Calculated properties

Compound, Space group, Case, Functional, Remark, Net spin on the atom (in its Voronoi cell) [electrons]
4H-SiC, P63mc, "interstitial Ti, 4H polytype, charge +3, spin 1/2, about Cs symmetry, nucleus: Si with 4 C at 1.77 to 2.13 Å and 1 Ti at 2.23 Å, 2.23 Å from the atom with the most spin", r²SCAN on HSE06 geometries, a mean over unlike nuclei or directions, 0.043
Si, -, "S–vacancy pair, charge -1, spin 1/2, about Cs symmetry, nucleus: Si with 4 Si at 2.36 to 2.40 Å, 4.14 Å from the atom with the most spin, mean of 2 alike", PBEsol on HSE06 geometries, not a gapped ground state in this method; sensitive to the k-mesh, 0.015
quartz (SiO₂), P3₂21, "vanadium incorporated on the Si sublattice, charge -1, spin 1, about C2 symmetry, nucleus: Si with 4 O at 1.61 to 1.62 Å, 4.39 Å from the atom with the most spin, mean of 2 alike", r²SCAN on HSE06 geometries, -, 0.000
monoclinic HfO₂, -, "La incorporated on the Hf sublattice, charge +2, spin 3/2, about C1 symmetry, nucleus: La with 7 O at 2.34 to 2.42 Å, part of the defect, 4.31 Å from the atom with the most spin", DD-PBE0 on HSE06 geometries, "a lower, rearranged state exists", 0.040